Calculated properties

| Crystal | System | Theory | Remark | Result |
|---|---|---|---|---|
| Mo6 cluster adsorbed on the clean (1̄11) surface of monoclinic HfO₂ | lowest-energy isomer identified, without surface reaction | rev-vdW-DF2 | the same calculation in r2SCAN+rVV10 missed its lab check; rests on an intact structure that is metastable against reacting with the surface | Eb/n relative to isolated adatoms (positive = attractive) 3.16 eV; E_detach (one atom to an isolated adatom) 4.16 eV |
| Mo(110) (clean surface) | surface Mo atom (bonded to 10 Mo, and to Cl of the adsorbate; level with the adsorbate-free surface's top heavy atom; one of 2 alike) beside reacted MoO2Cl2 (split into ClMo (on Mo), 2 × O (on Mo) and Cl (on Mo)), coverage = 0.89/nm2 | PBEsol ΔSCF on r2SCAN+rVV10 geometries | its lab check passed, but had no case like this; other products may be lower | Mo 3d5/2 core-electron binding energy (CEBE) from EF on a scale anchored to one measured line 227.65 eV; ΔEB(Mo 3d5/2) relative to the substrate line -0.25 eV |